Calculated properties

rutile germanium oxide(001) surface (space group P4₂/mnm, no. 136), t_film = 5.8 Å by DFT-PBE → surface formation energy 0.9 J/m^2
Li2AgSn (space group F-43m), (110) surface, 7.0 Å film by DFT-PBEsol (remark: doubtful: it includes the strain energy of another functional's geometry) → surface formation energy 0.8 J/m^2
Pd (space group Fm-3m), (111) surface, 11.4 Å film by MEAM (force field) → surface formation energy 1.4 J/m^2 [experiment: Pd (fcc, Fm-3m): mean surface energy = 2.1 J/m²]
hexagonal nickel monotelluride(11-20) surface, t_film = 7.9 Å by SevenNet-l3i5 (machine-learned potential) → surface formation energy 0.4 J/m^2
NiAs-type SnCu(10-10) surface (space group P6₃/mmc, no. 194), t_film = 7.1 Å by DFT (LDA) → surface formation energy 1.1 J/m^2
monoclinic PbCd₄S₅(010) surface (space group C2/m, no. 12), t_film = 5.8 Å by WC → surface formation energy 0.9 J/m^2
rhombohedral TiHfCN(11-20) surface (space group R3m, no. 160), t_film = 4.7 Å by DFT-PBE → surface formation energy 3.2 J/m^2
rhombohedral In₂PAs(11-20) surface (space group R3m, no. 160), t_film = 4.3 Å by PBE+D3(BJ) (remark: doubtful: it includes the strain energy of another functional's geometry) → surface formation energy 0.6 J/m^2
Sr2NF (space group R-3m), (11-20) surface, 7.6 Å film by PBE+D3(BJ) (remark: doubtful: it includes the strain energy of another functional's geometry) → surface formation energy 1.1 J/m^2
monoclinic CsGaSe₃(010) surface (space group P2₁/c, no. 14), t_film = 12.8 Å by PET-OMAD-S (machine-learned potential) → surface formation energy 0.1 J/m^2
tetragonal Fe₂Ni(110) surface (space group I4/mmm, no. 139), t_film = 8.8 Å by DFT-PBEsol (remark: doubtful: it includes the strain energy of another functional's geometry) → surface formation energy 2.8 J/m^2
tetragonal Ga₂AlAsSb₂(100) surface (space group I-4m2, no. 119), t_film = 8.0 Å by DFT-PBEsol → surface formation energy 0.5 J/m^2